Computed values

formula  space group  case  theory  remark  result
bare Mo(110)  -  Ru atom (in C8H10O2Ru; bonded to 6 C, and to 3 Mo of the surface) of the adsorbed product of the step Ru(dmbd)(CO)3 → Ru(dmbd)(CO)2* + CO* (dmbd = 2,3-dimethylbutadiene), coverage 0.89 per nm²  RPBE ΔSCF on r2SCAN+rVV10 geometries  not checked against measurements; the product may have lower forms; less sure for a transition metal in a compound  core-level Ru 3d5/2 binding-energy shift (relative to Ru bonded to 7 C in gaseous Ru(dmbd)(CO)3, after adding the adsorbate-free surface's work function) -2.52 eV
fluorinated monoclinic HfO2(-111), with 18.3 F per nm²  -  one impact of a neutral 25 eV Ar atom, incident along the normal, on a line that passes 1.14 Å from F 1.0 Å above the top and 1.30 Å from Hf 0.5 Å below the top, slab at 0 K, depths below the host's highest atom, negative above it  r2SCAN molecular dynamics  one trajectory, not a mean  distance from the impinging particle to its closest neighbor after 37.3 fs of simulation time 2.00 Å; distance from the impinging particle to its closest neighbor after 56.1 fs of simulation time 2.26 Å; distance from the impinging particle to its closest neighbor after 98.1 fs of simulation time 2.43 Å; distance from the impinging particle to its closest neighbor after 116.1 fs of simulation time 2.59 Å; distance from the impinging particle to its closest neighbor after 134.1 fs of simulation time 2.90 Å; distance from the impinging particle to its closest neighbor after 170.1 fs of simulation time 3.53 Å
Ta2O5 (amorphous)  -  reaction Ta-O + HF → Ta-F + H-O of one molecule with one Ta-O bond, scission of one 1.89 Å bond chosen for its low-energy product, with 6 O around the attacked tantalum and 2 Ta subtending 151° at the leaving oxygen  rev-vdW-DF2 on r2SCAN+rVV10 geometries  the same calculation in r2SCAN+rVV10 missed its lab check on reaction energies; a learned potential made the glass; other bonds change too; the search is unsure in glasses with a metal; the molecule splits at another bond first; the attacked bond doesn't fully break  ΔrE relative to the infinitely separated molecule and glass, negative if exoergic -1.13 eV
(101)-oriented α-cristobalite SiO2 with a single-silanol surface concentration of 4.9 × 10¹⁴ cm⁻²  -  C atom (in a molecule with no bond to the surface; bonded to 3 H and C; C-C 1.52 Å) of intact adsorbed Hf(NEtMe)4, adsorbate coverage of 0.61 per nm²  r2SCAN+rVV10  at best metastable, as a reacted form is lower  bond length d(C-H) 1.09 Å; height above the topmost non-hydrogen atom of the adsorbate-free surface 5.6 Å
gas-phase reaction Mo(N(CH3)2)4 → MoH(N(CH3)2)3 + CH3NCH2  -  -  transition-state theory on PBE0-D3(BJ) with Lindemann falloff  the same calculation in ωB97M-V missed its lab check on main-group rates; the saddle lies below the separated products; a ground state's spin is unsure; the products need a change of spin  log10 of the rate constant in s⁻¹ at 300 °C in 100 Pa of N2 2.4
the gas-phase dissociation Ti(CF3)Cl3 → TiCl3 + CF3  -  -  B2GP-PLYP-D3(BJ)//ωB97X-D3(BJ)  not checked against measurements  bond cleavage energy at 0 K 2.09 eV
H-terminated Ge(110)  -  neutral Sb atom on Ge's site, surface cell area 1.36 nm²  r2SCAN+rVV10  this method missed its lab check  segregation energy, 6th atomic layer → first (top) atomic layer (negative = favourable) -0.12 eV; subsurface segregation energy from layer 6 to layer 2, negative if favored 0.08 eV; ΔE_seg from layer 6 to layer 3, negative when the atom prefers layer 3 0.02 eV; E_seg, 6th → 4th layer (negative if favorable) 0.00 eV; segregation energy from the sixth atomic layer to the top atomic layer, with that site's H gone to the gas as ½ H2 (negative if favourable) -1.47 eV
aqueous conversion of [Cd(OH)2(H2O)3] (distorted square pyramidal, singlet) to [Cd(OH)2(H2O)2] (seesaw, singlet)  -  balanced with H2O(l)  r2SCAN-D4/SMD//B3LYP-D4 with no outer waters  not checked against measurements  ΔG°(25 °C) -0.5 kJ/mol
hafnium monosilicide  Pnma  hafnium interstitial (Hf(i))  DFT-r2SCAN  not checked against measurements; its lowest form is Hf on Si's site plus Si interstitial; a lower path may exist  migration volume ΔVm along [001] -1.4 Å³; attempt frequency ν* along the c axis (Vineyard) 7.0 THz; absolute value of the imaginary vibrational frequency at the transition state for the jump along the c axis 1.4 THz
S(O)H⁺ + H dissociation pathway of isolated S(O)H2⁺  -  -  ωB97M-V//ωB97X-D3(BJ)  not checked against measurements  dissociation energy D_0 2.37 eV
zincblende SiGe  -  tantalum at an interstitial site (Ta(i)), ordered alloy, lowest-energy configuration along the migration path  DFT-HSE06  not checked against measurements  lowest principal elastic dipole moment at charge +1 and EF = Ev (positive sign: defect expands the lattice) 5.8 eV; intermediate principal value of the elastic dipole tensor (positive = expansive) for charge state +1, Fermi level at the VBM 6.1 eV; largest eigenvalue of the defect force-dipole tensor at charge +1, with the Fermi level at the valence band edge (positive when the defect expands the lattice) 6.1 eV
boron on silicon's site with extra hydrogen near the interface of amorphous SiO2 on amorphous InGaZnO4, model 2  -  3.0 Å into the a-SiO2 from interface 1  HISS  one site in one model; not checked against measurements  binding energy Eb referenced to an isolated H atom, positive for a bound state, with the defect charge unchanged at +1 4.08 eV; binding energy Eb referenced to an isolated H atom, positive for a bound state, with the defect charge unchanged at 0 5.48 eV; energy required to remove the H atom to a free atom, with the Fermi level at the VBM of amorphous InGaZnO4 4.58 eV
trivalent Ge center back-bonded to two Ge atoms and one O atom near the Ge(001)/GeO2 interface  -  0.9 Å into the Ge from interface 1, total charge 0, reaction: Ge-H → bare Ge + H in a nearby bond  DFT-HSE06  one path at one site in one model; not checked against measurements  forward activation energy 1.98 eV; reverse activation energy 0.65 eV; ΔE_rxn 1.33 eV
gas-phase bond fission of Rh(O)H yielding RhO + H  -  -  r2SCAN-D4//ωB97X-D3(BJ)  not checked against measurements  bond cleavage energy at 0 K 2.70 eV
Cl_O defect in a-In-Ga-Zn-O with a cation ratio of In:Ga:Zn = 3:2:1  -  site mean  DD-PBE0  a learned potential made the glass; not checked against measurements  V_O filling energy per ½Cl2 (charge 0 vacant, +1 occupied, εF at the CBM, negative if energy is released) -1.57 eV; V_O filling energy per ½Cl2 (charge +2 vacant, +1 occupied, εF at the CBM, negative if energy is released) -2.15 eV
amorphous indium zinc oxide with an atomic In:Zn ratio of 1:1  -  O atom (bonded to 1 In and 3 Zn; 2.89 Å from the defect) at interstitial H (charge -1; as H on metal; nearest metals Zn at 1.7 Å, In at 1.8 Å, In at 3.1 Å, Zn at 3.1 Å and In at 3.3 Å)  DFT-r2SCAN  not checked against measurements; a learned potential made the glass; usually not the lowest form at this charge; includes a lasting rearrangement of the glass; without the cell's charged background, about 0.2 eV higher per unit of positive charge; with the core hole its sign may differ  initial-state O 1s core-level binding energy shift relative to the O average in the defect-free film -0.01 eV; change in the atom's initial-state O 1s binding energy on introducing the defect -0.09 eV
hydrogenated amorphous silicon carbonitride (SiCN:H) with 21% H (modelled as Si46N32C26H28)  -  one Xe atom, at one cell's bottleneck, in a ring of 11 Si, 5 C and 6 N atoms, centred 1.83 Å from the nearest atom of the undisturbed glass, closest contact Xe to H 2.49 Å  r2SCAN+rVV10  not checked against measurements; the glass is a bond-switching model; counted from a lower form of the glass  migration barrier from the lowest-energy site to the highest saddle point on the most favorable path through the glass 1.82 eV
gaseous Mo(CO)(NH3)  -  name: ammine(carbonyl)molybdenum  ωB97X-D3(BJ)  -  Hirshfeld charge q(Mo) 0.10 e; net Hirshfeld charge on coordinated CO -0.31 e; net Hirshfeld charge on coordinated NH₃ 0.22 e; spin population (Hirshfeld) of the molybdenum atom 3.87; Hirshfeld spin population of the CO ligand 0.03; net Hirshfeld spin of the NH3 fragment 0.10
ion-pair process e⁻ + ZnCl(OSiH3)(g) → ZnCl⁻(g) + SiH3O⁺(g, rearranged) + e⁻  -  -  ωB97M-V//ωB97X-D3(BJ)  not checked against measurements  0 K thermochemical limit for the reaction 8.33 eV
Sn(NMe2)4 adsorbed on β-Si3N4(0001) with 6.0 NH2 and 6.0 NH per nm²  -  molecular adsorbate, areal density 0.67 nm⁻²  r2SCAN+rVV10  -  net QTAIM charge of the adsorbate 0.03 e; vacuum level shift upon adsorption -0.30 eV
Be-doped rock-salt MgO (2 Be replacing Mg in 16 formula units)  -  one quasi-random cell, (111) film at -1% biaxial strain, space group P1, pseudocubic axes a ≤ b ≤ c, single domain at 0 K and fixed strain  r2SCAN+rVV10 with PBEsol's Born charges and ε∞  this method missed its lab check; r2SCAN+rVV10 misses the rise in permittivity seen in real (Be,Mg)O films  smallest eigenvalue of the static dielectric tensor 8.92; intermediate principal static relative permittivity 9.66; largest principal zero-frequency dielectric constant 10.0
tantalum(III) nitride  P-6m2  copper hopping between interstitial positions  PBEsol on r2SCAN geometries  not checked against measurements; a lower path may be missing  migration energy for three-dimensional diffusion 4.01 eV; solution energy at the highest saddle point, relative to bulk Cu 11.65 eV
dissociative electron capture by gaseous PtOF2 to give PtF2⁻ and atomic oxygen  -  -  CCSD(T)//ωB97X-D3(BJ)  not checked against measurements  0 K thermochemical limit for the reaction -0.79 eV
W on Au(100) in pseudomorphic registry  -  -  r2SCAN+rVV10  this method missed its lab check on wetting; a stack has a lower form in a 2×2 cell  wetting energy per atom for monolayer 1 (relative to unstrained bulk metal, negative if wetting is favorable) 2.41 eV; incremental formation energy per atom of layer 2 vs. unstrained bulk metal 0.07 eV; incremental formation energy per atom of layer 3 vs. unstrained bulk metal 0.73 eV; first-monolayer wetting energy per unit area relative to the bulk metal (negative = wetting) 4.59 J/m^2; cohesive energy per atom of the first monolayer on the substrate, including film–substrate bonding, vs. free atoms (positive = bound) 5.94 eV; ΔE_bury per atom (first ML beneath one substrate layer) -1.30 eV